| Compound | Symmetry | Case | Method | Remark | Result |
|---|---|---|---|---|---|
| monoclinic ZrO2 | P21/c | Fe on Zr's site, net spin 5 μB at charge +1 and 4 μB at charge 0 | HISS | the spin is unsure; a lower electronic state was found; such barriers missed their lab check, and real ones can be far lower | Marcus barrier for conduction-band electron capture by the +1 charge state 1.94 eV |
| wurtzite GaN | P63mc | interstitial Ta, net spin 1 μB at charge +4 and 0 μB at charge +3, in a metastable form at charge +4 | HISS | the same atoms are lower as another defect; an unsure charge correction; such barriers missed their lab check, and real ones can be far lower | Marcus barrier for conduction-band electron capture by the +4 charge state 1.46 eV; classical thermal barrier for hole capture from the 1D configuration-coordinate model, starting charge state +3 0.03 eV; Marcus hole-capture barrier, q = +3 0.02 eV |
| 4H-silicon carbide | P6_3mc, #186 | defect pair of a substitutional F impurity at the C site and an interstitial F atom, k configuration on the C sublattice, M(q = +2) = 0 μ_B, M(q = +1) = 1 μ_B | DD-r2SCAN | such barriers missed their lab check, and real ones can be far lower | Marcus barrier for conduction-band electron capture by the +2 charge state 0.98 eV |
| HfZrO4 | Pc | Ta on Hf's site, net spin 0 μB at charge -3 and 1 μB at charge -4 | HSE06 hybrid DFT | from an extrapolated curve; such barriers missed their lab check, and real ones can be far lower | Marcus barrier for conduction-band electron capture by the -3 charge state 0.17 eV |
| diamond cubic Si | Fd-3m | Se on Si's site next to Sn on Si's site, net spin 0 μB at charge +2 and 1 μB at charge +1 | HISS | other motions may carry the capture; such barriers missed their lab check, and real ones can be far lower | Marcus barrier for conduction-band electron capture by the +2 charge state 1.88 eV |
| hexagonal lanthana | P-3m1, #164 | substitutional Sn impurity at the La site, total spin moment of 0 μB in the -1 charge state and 1 μB in the -2 charge state, with a metastable structure in the -1 charge state | DD-r2SCAN | one charge is never the lowest (negative U); one vibration describes it poorly; the host also self-traps holes; from an extrapolated curve; such barriers missed their lab check, and real ones can be far lower | Marcus hole-capture barrier, q = -2 1.89 eV |
| ferroelectric orthorhombic hafnia | - | substitutional C impurity at the O site, 4-fold Hf-coordinated O site, mean distance 2.18 Å, total magnetic moment 0 μB for q = +4 and 1 μB for q = +3, metastable configuration for q = +3 | DD-r2SCAN | it has rearranged away from the named sites; such barriers missed their lab check, and real ones can be far lower | Marcus barrier for conduction-band electron capture by the +4 charge state 0.08 eV; Marcus hole-capture barrier, q = +3 2.11 eV |
| beta-Si3N4 | P63/m | Tc on Si's site, net spin 0 μB at charge -1 and 1 μB at charge -2 | HISS | the carrier changes its orbital on the way; such barriers missed their lab check, and real ones can be far lower | Marcus barrier for conduction-band electron capture by the -1 charge state 0.07 eV |
| α-aluminum oxide | R-3c, #167 | defect pair of a substitutional N impurity at the O site and an O vacancy, total spin moment of 0 μB in the +3 charge state and 1 μB in the +2 charge state, with a metastable structure in the +2 charge state | DD-r2SCAN | it has rearranged away from the named sites; a lower electronic state was found; other motions may carry the capture; the carrier moves to other atoms on the way, and a lower barrier may exist; one vibration describes it poorly; such barriers missed their lab check, and real ones can be far lower | Marcus barrier for conduction-band electron capture by the +3 charge state 0.95 eV |
| α-quartz SiO2 | P3221 | Zr on Si's site next to a vacancy of Si, net spin 0 μB at charge -2 and 1 μB at charge -3, in a metastable form at charge -2 | HSE06 hybrid DFT | it has rearranged away from the named sites; the same atoms are lower as another defect; a lower electronic state was found; one charge is never the lowest (negative U); an unsure charge correction; other motions may carry the capture; one vibration describes it poorly; such barriers missed their lab check, and real ones can be far lower | Marcus hole-capture barrier, q = -3 0.12 eV |
| ZB gallium(III) arsenide | - | defect pair of a substitutional Zn impurity at the Ga site and an As vacancy, total magnetic moment 0 μB for q = +2 and 1 μB for q = +1 | HISS | one charge is never the lowest (negative U); such barriers missed their lab check, and real ones can be far lower | Marcus hole-capture barrier, q = +1 0.02 eV |
| molybdenite (molybdenum disulphide) | P6_3/mmc, #194 | S vacancy, total magnetic moment 0 μB for q = 0 and 1 μB for q = -1 | r2SCAN meta-GGA | may be a broken-symmetry spin state; such barriers missed their lab check, and real ones can be far lower | Marcus barrier for conduction-band electron capture by the 0 charge state 0.26 eV; classical thermal barrier for hole capture from the 1D configuration-coordinate model, starting charge state -1 1.93 eV; Marcus hole-capture barrier, q = -1 1.01 eV |
| cubic indium(III) phosphide | F-43m, #216 | substitutional As impurity at the In site, total magnetic moment 0 μB for q = +2 and 1 μB for q = +1 | HSE06 hybrid DFT | such barriers missed their lab check, and real ones can be far lower | Marcus barrier for conduction-band electron capture by the +2 charge state 0.19 eV; classical thermal barrier for hole capture from the 1D configuration-coordinate model, starting charge state +1 0.16 eV; Marcus hole-capture barrier, q = +1 0.13 eV |
| rock-salt magnesia | - | substitutional Hf impurity at the Mg site, total magnetic moment 0 μB for q = +2 and 1 μB for q = +1 | DD-r2SCAN | the carrier changes its orbital on the way; such barriers missed their lab check, and real ones can be far lower | Marcus barrier for conduction-band electron capture by the +2 charge state 0.07 eV |
| zinc-blende gallium(III) phosphide | F-43m, #216 | P vacancy, total magnetic moment 1 μB for q = -2 and 0 μB for q = -3 | HSE06 hybrid DFT | one charge is never the lowest (negative U); the same atoms are lower as another defect; other motions may carry the capture; the carrier changes its orbital on the way; such barriers missed their lab check, and real ones can be far lower | Marcus hole-capture barrier, q = -3 1.42 eV |
| monoclinic gallium(III) oxide | - | defect pair of a substitutional Hf impurity at the Ga site and a Ga vacancy, Ga sites: CN = 4 to O, d_avg = 1.84 Å, and CN = 4 to O, d_avg = 1.84 Å, M = 2 μB (q = 0), 1 μB (q = -1) | HSE06 hybrid DFT | it has rearranged away from the named sites; one charge is never the lowest (negative U); the carrier changes its orbital on the way; such barriers missed their lab check, and real ones can be far lower | Marcus barrier for conduction-band electron capture by the 0 charge state 0.21 eV |
| tetragonal SrTiO3 | I4/mcm | Os on Ti's site, net spin 1 μB at charge +3 and 2 μB at charge +2 | r2SCAN meta-GGA | the carrier changes its orbital on the way; depends on the cell's size; may include a distortion of the host itself; such barriers missed their lab check, and real ones can be far lower | Marcus barrier for conduction-band electron capture by the +3 charge state 0.30 eV; classical thermal barrier for hole capture from the 1D configuration-coordinate model, starting charge state +2 0.00 eV; Marcus hole-capture barrier, q = +2 0.00 eV |